Calculated properties

At the PBEsol+SOC level, Rb2Na2SeTe [P4mm] shows a volume per atom of 33.4 Å^3/atom.
According to r2SCAN meta-GGA, GeSi3C4 [P-4m2] (-1.5% uniaxial strain along [001]) has a lattice constant a of 3.130 Å, a c lattice constant of 8.680 Å, a crystallographic density Dx of 4.001 g/cm^3, an avg. NN distance rNN of 1.895 Å, a shortest Ge nearest-neighbour distance of 1.952 Å and a longest Ge–neighbour distance in the first coordination sphere of 1.952 Å.
At the DFT (PBEsol) level, Cd2Al2O5 [R3m] shows a directionally averaged hole effective mass (harmonic mean) of 2.546 m_0.
At the HSE06 hybrid DFT level, Hf4In2CO [P-3m1] shows an electronic DOS in a window of about ±0.2 eV centered on the Fermi energy of 0.397 states/eV per atom.
At the DFT (PBEsol) level, Ta4Mo [R-3m] shows a second-order elastic constant C33 of 337.3 GPa, a second-order elastic constant C44 of 81.76 GPa, a Hill-averaged Poisson ratio of 0.346, a speed of sound (longitudinal, polycrystalline) of 4.496 km/s, a polycrystalline transverse sound velocity of 2.179 km/s and a ΘD (elastic) of 283.0 K.
According to r2SCAN meta-GGA, MoCu3 [P63/mmc] (on the lattice of MoIr3) (remark: doubtful: the average over energy may be far from the value at the Fermi level itself, and can even change the other way) has an electronic DOS in a window of about ±0.2 eV centered on the Fermi energy of 0.913 states/eV per atom.
According to DFT (PBEsol), Cu2CdGeTe2Se2 [Fmm2] has a formation energy of -0.21 eV atom⁻¹.
At the HSE06 hybrid DFT level, CaMg5N2Bi2 [I4/mmm] shows a computed electronic band gap of 0.89 eV.